Q: What does r2SCAN give for TiHf$_2$ScC$_4$ (P2/m)?
A: The volume is 11.9 Å³ per atom.

Task: estimate the vdW-DF2 result for TiNAt (Pmmn).
Answer: volume 24.2 Å³ per atom

Task: estimate the r2SCAN result for Al$_4$AsP$_3$S$_8$Se$_8$ (C2).
Answer: hole mass (harmonic mean over directions) 1.281 m_e

Task: estimate the PBEsol result for Co$_2$Fe$_5$ (C2/m) (-1.5% uniaxial strain parallel to [010]).
Answer: longest distance from Fe to its first shell of neighbours 2.432 Å and mean transverse strain 0.522 %

Q: What does r2SCAN+rVV10 give for Zr3TiV2Ge4 (Amm2)?
A: The density of states within about 0.2 eV of the Fermi level is 0.540 states/eV per atom.

Task: estimate the r2SCAN result for Sn$_4$CuPd (P4/mmm) (+0.75% uniaxial strain parallel to [001]).
Answer: volume 22.4 Å³ per atom

Task: estimate the r2SCAN+D3(BJ) result for SiCl$_4$ (I$\bar{4}$3m) (P = 1 GPa).
Answer: calculated band gap 6.31 eV

Task: estimate the optB88-vdW result for ZnCr$_2$N (P6$_3$/mmc) (remark: without LO-TO splitting).
Answer: top optical phonon 632 cm⁻¹